Ag1 Al1 Cd2 Te4 [No. 121] by r²SCAN+rVV10 (remark: no self-trapped carrier was found) -> E_ST(h⁺) 0.00 eV
Ba2 S4 Ti1 [No. 62], (001) facet by r²SCAN+rVV10 -> surface energy per unit area 0.41 J m⁻²
MgMo2O4 [Pnma] by r²SCAN+U -> ρ_calc 6.07 g/cm3, signed distance to the hull of all other phases (positive above) 101 meV atom⁻¹
Ag1 Zr2 [No. 139], (105) facet by r²SCAN -> vacuum work function 3.75 eV